Computed values

formula	system	functional	remark	on-site IFC of Te (isotropic) [eV/Å²]
diamond-cubic germanium	Te_Ge, zero net charge	PBEsol	from a small supercell, whose images affect the defect strongly; the host's gap nearly or wholly closes in this functional; the force constants are rough	7.1